Calculated properties

Crystal & Case & Theory & Shortest Cu-Cu bond distance [Å] & Longest Cu-Cu bond distance [Å] & Cu–Hf bond length to the adsorbate [Å] \\
\hline
uncovered (111) face of copper & surface Cu atom (bonded to 9 Cu, and to Hf of the adsorbate; 0.3 Å below the adsorbate-free surface's top heavy atom) beside intact adsorbed HfI4, at a coverage of 1.14/nm² & r²SCAN+rVV10 & 2.35 & 2.54 & 2.39 \\